Computed values

amorphous InGaZnO4 of low density (5.53 g/cm³), O atom (neighbours Ga at 1.91 Å (which has 4 O), Zn at 1.91 Å (4 O), In at 2.05 Å (3 O); 2.42 Å from the defect) at an O vacancy holding one H (charge 0; as H on metal; the missing O was bonded to 3 In and 1 Ga; nearest metals Ga at 1.9 Å, In at 2.3 Å, In at 2.5 Å, In at 2.8 Å and In at 2.9 Å); HSE06 on r2SCAN geometries (remark: not checked against measurements; a learned potential made the glass; this form is never the stable one in HSE06); isotropic component of the ¹⁷O hyperfine tensor -30.3 MHz; principal value of A(¹⁷O) with the smallest magnitude -16.1 MHz; intermediate-magnitude principal value of the ¹⁷O hyperfine tensor -16.6 MHz; ¹⁷O hyperfine principal value (largest in magnitude) -58.0 MHz